{"formula": "Hf2SbAs", "sg": "Amm2", "xc": "DFT (r2SCAN)", "cell volume per atom [Å3/atom]": 21.2}
{"formula": "cubic Co2FeSi", "sg": "#216", "xc": "DFT (r2SCAN)", "modulus of rigidity (G) [GPa]": 92, "E [GPa]": 240}
{"formula": "orthorhombic TaVB3", "sg": "#63", "xc": "DFT (r2SCAN)", "magnetization M [μB per atom]": 0.00}
{"formula": "Sr5PtSe4", "sg": "R-3m", "xc": "r2SCAN+rVV10", "cell volume per atom [Å3/atom]": 30.0}
{"formula": "hexagonal Sc9Ti11Si12", "sg": "#189", "xc": "DFT (r2SCAN)", "bulk modulus B_0 [GPa]": 117}
{"formula": "tetragonal BeGaAlGeN4(112) surface", "sg": "#82", "xc": "DFT (r2SCAN)", "remark": "may be polar", "E_surf [J/m^2]": 3.19}
{"formula": "Ac4Si3", "sg": "I-43d", "case": "(100) surface", "xc": "r2SCAN+rVV10", "WF [eV]": 2.10}
{"formula": "tetragonal Y2FeIr5B2", "sg": "#127", "xc": "DFT (r2SCAN)", "maximum atomic magnetic moment μ_max [μ_B]": 3.46, "μ_0M [T]": 0.37, "spin polarization ratio at the Fermi energy (absolute value) [%]": 23, "min(E_non-FM) − E_FM [meV per magnetic atom]": 24}
{"formula": "trigonal KNb12C8Se8", "sg": "#156", "xc": "DFT (r2SCAN)", "volumetric mass density [g cm⁻³]": 5.91, "energy above the lowest-energy combination of other phases [meV atom⁻¹]": 40, "energy of cohesion [eV per atom]": 6.32, "density of states at the Fermi level [per eV per atom]": 0.19}
{"formula": "SbTeSe4", "sg": "P2/m", "xc": "r2SCAN+D4", "modulus of rigidity (G) [GPa]": 14, "E [GPa]": 37}
{"formula": "rhombohedral PdHf8Ge4Te8", "sg": "#160", "xc": "DFT (r2SCAN)", "magnetization M [μB per atom]": 0.00}
{"formula": "Nd4Si2O7Te2S", "sg": "I41/amd", "xc": "DFT (r2SCAN)", "volumetric mass density [g cm⁻³]": 6.15, "energy above the lowest-energy combination of other phases [meV atom⁻¹]": 38}
{"formula": "trigonal In8SeS5Cl6", "sg": "#157", "xc": "r2SCAN+rVV10", "volumetric mass density [g cm⁻³]": 4.22, "energy above the lowest-energy combination of other phases [meV atom⁻¹]": 16, "energy of cohesion [eV per atom]": 3.34}
{"formula": "orthorhombic CsGaCl4 (cesium tetrachlorogallate)", "sg": "#62", "xc": "r2SCAN+rVV10", "modulus of rigidity (G) [GPa]": 4, "E [GPa]": 11}
{"formula": "tetragonal CuAlSi2P4", "sg": "#82", "xc": "DFT (r2SCAN)", "calculated band gap E_g [eV]": 1.23}
{"formula": "Si (silicon)", "xc": "a learned potential, on slabs that it relaxed and DFT didn't", "weighted surface energy ⟨γ⟩ from the Wulff construction (slabs optimised with an ML potential, not with DFT) [J/m^2]": 1.77, "area fraction of the dominant facet family in the Wulff shape (MLIP-relaxed slabs, no DFT relaxation) [%]": 30, "Wulff shape flatness (MLIP-relaxed slabs, no DFT relaxation)": 1, "Wulff shape elongation (MLIP-relaxed slabs, no DFT relaxation)": 1, "Wulff particle sphericity Ψ (surface slabs relaxed by a machine-learning force field, not DFT)": 0.98}
{"formula": "rhombohedral Mg8InBi6(0001) surface", "sg": "#148", "xc": "DFT (r2SCAN)", "r²SCAN adsorption energy of Cl [eV]": -1.24}
{"formula": "CsK2Sc9Te12", "sg": "P-3m1", "xc": "r2SCAN+rVV10", "surface energy of the most stable facet and termination [J/m^2]": 0.45, "electron work function for the energetically most favorable surface orientation and termination [eV]": 1.85}
{"formula": "rhombohedral HfSeS", "sg": "#160", "xc": "vdW-DF-cx", "volumetric mass density [g cm⁻³]": 6.74, "energy above the lowest-energy combination of other phases [meV atom⁻¹]": 10}
{"formula": "trigonal Bi7Te5", "sg": "#164", "xc": "r2SCAN+D4", "volumetric mass density [g cm⁻³]": 8.31, "energy above the lowest-energy combination of other phases [meV atom⁻¹]": 33, "density of states at the Fermi level [per eV per atom]": 0.31}
{"formula": "tetragonal LaFeOsSi2", "sg": "#119", "xc": "DFT (r2SCAN)", "volumetric mass density [g cm⁻³]": 8.42, "energy above the lowest-energy combination of other phases [meV atom⁻¹]": 35, "energy of cohesion [eV per atom]": 5.82, "density of states at the Fermi level [per eV per atom]": 0.50}
{"formula": "antiperovskite La3InO", "sg": "Pm-3m", "case": "(100) surface", "xc": "RPBE", "remark": "on the La2O side of (100), with the saddle 0.63 eV below the gas", "RPBE activation energy for N2 dissociation from the gas phase [eV]": 0.00}
{"formula": "rhombohedral Ir2Si", "sg": "#166", "xc": "DFT (r2SCAN)", "cell volume per atom [Å3/atom]": 14.8}
{"formula": "Bi3Ru3O11", "sg": "Pn-3", "xc": "DFT (r2SCAN)", "volumetric mass density [g cm⁻³]": 9.10, "energy above the lowest-energy combination of other phases [meV atom⁻¹]": -7, "energy of cohesion [eV per atom]": 4.59, "density of states at the Fermi level [per eV per atom]": 0.21, "lab value": "density 8.8 g/cm³ (Bi3GaSb2O11 type, directly measured, not X-ray density)"}